Simulation summary

Formula & Symmetry & Functional & Strongest IR peak position [cm⁻¹] & I$_{IR}$ of the strongest band [km/mol] & Total IR intensity [km/mol] & Highest polar LO phonon frequency [cm⁻¹] \\
\hline
monoclinic InSe$_{2}$ & C2/m & r²SCAN+rVV10 and r²SCAN & 154 & 232 & 532 & 215 \\
monoclinic Sr$_{2}$LaWO$_{6}$ & C2/m & r²SCAN+U and HSE06 & 467 & 1933 & 11267 & 707 \\
hexagonal CsVCl$_{3}$ & P6$_{3}$/mmc & r²SCAN+U+rVV10 and HSE06 & 255 & 184 & 455 & 324 \\
rhombohedral BaB$_{2}$S$_{4}$ & R$\bar{3}$c & r²SCAN+rVV10 and r²SCAN & 863 & 1438 & 3112 & 951 \\
hexagonal Y(OH)3 & P63/m & DFT-r2SCAN & 171 & 1373 & 3121 & 3803 \\
Hg$_{2}$Sb$_{2}$O$_{7}$ pyrochlore & - & DFT-r2SCAN & 687 & 2947 & 8215 & 755 \\
orthorhombic Sm$_{2}$SnS$_{5}$ & Pbam & DFT-r2SCAN & 207 & 1195 & 4290 & 343 \\
La2Zr2O7 & Fd-3m & DFT-r2SCAN & 318 & 7539 & 13502 & 654 \\